First-principles data

Q: What does MACE-MPA-0 (machine-learned potential) give for Co2ZrP2 (#164)?
A: The polycrystalline shear modulus in the Voigt-Reuss-Hill approximation is 74.31 GPa, the E_VRH is 191.6 GPa, the elastic stiffness constant C11 is 227.6 GPa, the elastic stiffness constant C12 is 112.6 GPa, the elastic stiffness constant C13 is 103.9 GPa and the elastic stiffness constant C33 is 270.2 GPa.

Task: estimate the PET-OMat-S (machine-learned potential) result for LaW2SiGeC (P4mm).
Answer: polycrystalline shear modulus in the Voigt-Reuss-Hill approximation 87.23 GPa, E_VRH 220.7 GPa, elastic stiffness constant C11 349.0 GPa, elastic stiffness constant C12 73.13 GPa, elastic stiffness constant C13 85.42 GPa and elastic stiffness constant C33 238.7 GPa

Q: What does PET-OMat-S (machine-learned potential) give for Pt5YAs (#123)?
A: The polycrystalline shear modulus in the Voigt-Reuss-Hill approximation is 55.88 GPa, the E_VRH is 151.2 GPa, the elastic stiffness constant C11 is 234.0 GPa, the elastic stiffness constant C12 is 146.2 GPa, the elastic stiffness constant C13 is 134.3 GPa and the elastic stiffness constant C33 is 239.7 GPa.

Q: What does Buckingham (force field) give for cubic TiO2 (#225)?
A: The polycrystalline shear modulus in the Voigt-Reuss-Hill approximation is 121.6 GPa, the E_VRH is 317.1 GPa, the energy relative to the Pbcn phase is 181.9 meV atom⁻¹ and the polycrystalline Poisson's ratio ν (Hill average) is 0.304.
In the lab, TiO2 (rutile, P42/mnm) shows a shear modulus of 108.1 GPa (isotropic polycrystalline average), a Young's modulus of 290 GPa and a Poisson's ratio of 0.29 (isotropic polycrystalline average).

Q: What does SevenNet-l3i5 (machine-learned potential) give for WCr3P6Sb2 (Cm)?
A: The polycrystalline shear modulus in the Voigt-Reuss-Hill approximation is 40.43 GPa, the E_VRH is 107.9 GPa, the polycrystalline Poisson's ratio ν (Hill average) is 0.335, the isotropic aggregate VP is 4.812 km s⁻¹, the vt (polycrystal) is 2.400 km s⁻¹ and the elastic Debye temperature θD is 323.9 K.

Q: What does HSE06 give for PdTiSi (#62)?
A: The polycrystalline shear modulus in the Voigt-Reuss-Hill approximation is 98.39 GPa, the E_VRH is 250.3 GPa, the polycrystalline Poisson's ratio ν (Hill average) is 0.272, the isotropic aggregate VP is 6.734 km s⁻¹, the vt (polycrystal) is 3.768 km s⁻¹ and the elastic Debye temperature θD is 511.3 K.

Task: estimate the MACE-MPA-0 (machine-learned potential) result for Ni3CoFe3Mn (#44).
Answer: polycrystalline shear modulus in the Voigt-Reuss-Hill approximation 77.29 GPa, E_VRH 198.2 GPa, polycrystalline Poisson's ratio ν (Hill average) 0.282, isotropic aggregate VP 5.556 km s⁻¹, vt (polycrystal) 3.061 km s⁻¹ and elastic Debye temperature θD 449.8 K

Q: What does SevenNet-l3i5 (machine-learned potential) give for Au2Cu7 (#162)?
A: The polycrystalline shear modulus in the Voigt-Reuss-Hill approximation is 31.50 GPa, the E_VRH is 88.63 GPa, the elastic stiffness constant C11 is 215.6 GPa, the elastic stiffness constant C12 is 150.5 GPa, the elastic stiffness constant C13 is 116.9 GPa and the elastic stiffness constant C33 is 229.2 GPa.

Task: estimate the rVV10 result for W2Mo2S5Te3 (#156).
Answer: polycrystalline shear modulus in the Voigt-Reuss-Hill approximation 34.40 GPa, E_VRH 84.82 GPa, elastic stiffness constant C11 173.9 GPa, elastic stiffness constant C12 38.80 GPa, elastic stiffness constant C13 14.93 GPa and elastic stiffness constant C33 60.25 GPa

Task: estimate the MACE-MPA-0 (machine-learned potential) result for In2GaBAs4 (I-42m).
Answer: polycrystalline shear modulus in the Voigt-Reuss-Hill approximation 26.85 GPa, E_VRH 70.47 GPa, elastic stiffness constant C11 86.02 GPa, elastic stiffness constant C12 45.74 GPa, elastic stiffness constant C13 52.26 GPa and elastic stiffness constant C33 92.27 GPa

Q: What does r²SCAN give for Al7Cu6Pt (#10) (remark: doubtful)?
A: The polycrystalline shear modulus in the Voigt-Reuss-Hill approximation is 31.67 GPa, the E_VRH is 88.32 GPa, the polycrystalline Poisson's ratio ν (Hill average) is 0.395, the isotropic aggregate VP is 5.137 km s⁻¹, the vt (polycrystal) is 2.144 km s⁻¹ and the elastic Debye temperature θD is 305.7 K.

Q: What does MACE-MPA-0 (machine-learned potential) give for Al5CuFe4 (#123)?
A: The polycrystalline shear modulus in the Voigt-Reuss-Hill approximation is 84.07 GPa, the E_VRH is 210.4 GPa, the elastic stiffness constant C11 is 197.9 GPa, the elastic stiffness constant C12 is 113.2 GPa, the elastic stiffness constant C13 is 110.6 GPa and the elastic stiffness constant C33 is 205.2 GPa.

Q: What does EAM (force field) give for Pd4Mo (#166)?
A: The polycrystalline shear modulus in the Voigt-Reuss-Hill approximation is 35.51 GPa, the E_VRH is 98.86 GPa, the elastic stiffness constant C11 is 214.2 GPa, the elastic stiffness constant C12 is 124.2 GPa, the elastic stiffness constant C13 is 112.6 GPa and the elastic stiffness constant C33 is 244.3 GPa.

Task: estimate the LDA result for CsBiS2 (R3m) (on the lattice of CsBiSe2).
Answer: polycrystalline shear modulus in the Voigt-Reuss-Hill approximation 17.41 GPa, E_VRH 42.67 GPa, elastic stiffness constant C11 52.71 GPa, elastic stiffness constant C12 12.40 GPa and elastic stiffness constant C13 11.32 GPa

Q: What does PET-MAD-S 1.6 (machine-learned potential) give for Sr2CaIn2As4 (C2/m)?
A: The polycrystalline shear modulus in the Voigt-Reuss-Hill approximation is 22.48 GPa, the E_VRH is 57.24 GPa, the polycrystalline Poisson's ratio ν (Hill average) is 0.273, the isotropic aggregate VP is 3.779 km s⁻¹, the vt (polycrystal) is 2.111 km s⁻¹ and the elastic Debye temperature θD is 232.5 K.

Q: What does SevenNet-0 (machine-learned potential) give for InLaRb2Te4 (#10)?
A: The polycrystalline shear modulus in the Voigt-Reuss-Hill approximation is 8.25 GPa, the E_VRH is 21.84 GPa, the polycrystalline Poisson's ratio ν (Hill average) is 0.324, the isotropic aggregate VP is 2.543 km s⁻¹, the vt (polycrystal) is 1.299 km s⁻¹ and the elastic Debye temperature θD is 127.0 K.

Task: estimate the PET-OMAD-S (machine-learned potential) result for BiIn3Ag12 (#229).
Answer: polycrystalline shear modulus in the Voigt-Reuss-Hill approximation 20.26 GPa, E_VRH 56.61 GPa, elastic stiffness constant C11 106.3 GPa, elastic stiffness constant C12 84.31 GPa, elastic stiffness constant C44 30.45 GPa and polycrystalline Poisson's ratio ν (Hill average) 0.397

Q: What does MACE-MPA-0 (machine-learned potential) give for Ru4WV5 (#123)?
A: The polycrystalline shear modulus in the Voigt-Reuss-Hill approximation is 76.43 GPa, the E_VRH is 207.2 GPa, the elastic stiffness constant C11 is 310.9 GPa, the elastic stiffness constant C12 is 222.1 GPa, the elastic stiffness constant C13 is 189.6 GPa and the elastic stiffness constant C33 is 326.2 GPa.

Task: estimate the PET-OMat-S (machine-learned potential) result for NiZrSi (#189).
Answer: polycrystalline shear modulus in the Voigt-Reuss-Hill approximation 67.91 GPa, E_VRH 177.1 GPa, elastic stiffness constant C11 212.0 GPa, elastic stiffness constant C12 111.0 GPa, elastic stiffness constant C13 125.1 GPa and elastic stiffness constant C33 209.5 GPa

Task: estimate the PET-OMat-S (machine-learned potential) result for Y2Mn3CoGe4 (P-4m2).
Answer: polycrystalline shear modulus in the Voigt-Reuss-Hill approximation 54.91 GPa, E_VRH 140.2 GPa, elastic stiffness constant C11 159.1 GPa, elastic stiffness constant C12 79.11 GPa, elastic stiffness constant C13 76.12 GPa and elastic stiffness constant C33 162.6 GPa

Task: estimate the SevenNet-l3i5+D3(BJ) (machine-learned potential) result for SnInTe (#166).
Answer: polycrystalline shear modulus in the Voigt-Reuss-Hill approximation 10.06 GPa, E_VRH 26.90 GPa, elastic stiffness constant C11 47.59 GPa, elastic stiffness constant C12 22.62 GPa, elastic stiffness constant C13 14.73 GPa and elastic stiffness constant C33 48.34 GPa

Q: What does MACE-MPA-0 (machine-learned potential) give for Zn2InPN4 (I-4)?
A: The polycrystalline shear modulus in the Voigt-Reuss-Hill approximation is 74.04 GPa, the E_VRH is 189.6 GPa, the elastic stiffness constant C11 is 214.0 GPa, the elastic stiffness constant C12 is 108.3 GPa, the elastic stiffness constant C13 is 113.9 GPa and the elastic stiffness constant C33 is 194.1 GPa.

Task: estimate the MACE-MPA-0 (machine-learned potential) result for Re3VS4Te4 (R3m).
Answer: polycrystalline shear modulus in the Voigt-Reuss-Hill approximation 33.97 GPa, E_VRH 88.87 GPa, elastic stiffness constant C11 126.2 GPa, elastic stiffness constant C12 57.30 GPa, elastic stiffness constant C13 52.44 GPa and elastic stiffness constant C33 118.3 GPa

Q: What does vdW-DF-cx give for CaPbTe2 (P4/mmm) (on the lattice of CaSnTe2) (remark: doubtful: the differences between the cells may be largely numerical noise or rounding)?
A: The polycrystalline shear modulus in the Voigt-Reuss-Hill approximation is 22.58 GPa, the E_VRH is 58.10 GPa, the elastic stiffness constant C11 is 81.06 GPa, the elastic stiffness constant C12 is 50.62 GPa, the elastic stiffness constant C13 is 6.42 GPa and the elastic stiffness constant C33 is 119.3 GPa.

Task: estimate the SevenNet-l3i5 (machine-learned potential) result for Nb2SeS (#42).
Answer: polycrystalline shear modulus in the Voigt-Reuss-Hill approximation 46.10 GPa, E_VRH 124.8 GPa, Γ-point frequency of the computational cell's topmost phonon branch 275.9 1/cm, total energy with respect to the Pmm2 configuration with 25% unlike-atom pairs 9.238 meV atom⁻¹, polycrystalline Poisson's ratio ν (Hill average) 0.354 and isotropic aggregate VP 5.348 km s⁻¹

Q: What does PET-OMAD-S (machine-learned potential) give for MoTaN2 (#51)?
A: The polycrystalline shear modulus in the Voigt-Reuss-Hill approximation is 167.1 GPa, the E_VRH is 428.2 GPa, the polycrystalline Poisson's ratio ν (Hill average) is 0.282, the isotropic aggregate VP is 6.634 km s⁻¹, the vt (polycrystal) is 3.657 km s⁻¹ and the elastic Debye temperature θD is 560.7 K.

Q: What does r²SCAN give for Ni2CoMgB (#123)?
A: The polycrystalline shear modulus in the Voigt-Reuss-Hill approximation is 88.65 GPa, the E_VRH is 227.2 GPa, the elastic stiffness constant C11 is 372.4 GPa, the elastic stiffness constant C12 is 66.36 GPa, the elastic stiffness constant C13 is 73.29 GPa and the elastic stiffness constant C33 is 389.8 GPa.

Task: estimate the SevenNet-l3i5 (machine-learned potential) result for Al3Ni2Mn (#123) (remark: not the ground state).
Answer: polycrystalline shear modulus in the Voigt-Reuss-Hill approximation 62.64 GPa, E_VRH 167.7 GPa, elastic stiffness constant C11 242.9 GPa, elastic stiffness constant C12 145.3 GPa, elastic stiffness constant C13 150.8 GPa and elastic stiffness constant C33 191.5 GPa

Task: estimate the PET-OMat-S (machine-learned potential) result for Pd5Rh4 (#139).
Answer: polycrystalline shear modulus in the Voigt-Reuss-Hill approximation 73.67 GPa, E_VRH 196.2 GPa, elastic stiffness constant C11 302.2 GPa, elastic stiffness constant C12 118.2 GPa, elastic stiffness constant C13 162.9 GPa and elastic stiffness constant C33 258.9 GPa

Task: estimate the SevenNet-l3i5 (machine-learned potential) result for AlCoMn6 (#123).
Answer: polycrystalline shear modulus in the Voigt-Reuss-Hill approximation 64.32 GPa, E_VRH 162.4 GPa, elastic stiffness constant C11 142.1 GPa, elastic stiffness constant C12 81.12 GPa, elastic stiffness constant C13 105.8 GPa and elastic stiffness constant C33 184.5 GPa

Task: estimate the SevenNet-l3i5 (machine-learned potential) result for CdMg4S4Te (#87).
Answer: polycrystalline shear modulus in the Voigt-Reuss-Hill approximation 35.53 GPa, E_VRH 90.79 GPa, elastic stiffness constant C11 110.8 GPa, elastic stiffness constant C12 40.28 GPa, elastic stiffness constant C13 45.78 GPa and elastic stiffness constant C33 130.6 GPa

Task: estimate the PBEsol result for LiSeO4 (#2).
Answer: polycrystalline shear modulus in the Voigt-Reuss-Hill approximation 18.56 GPa, E_VRH 47.32 GPa, polycrystalline Poisson's ratio ν (Hill average) 0.275, isotropic aggregate VP 4.244 km s⁻¹ and vt (polycrystal) 2.365 km s⁻¹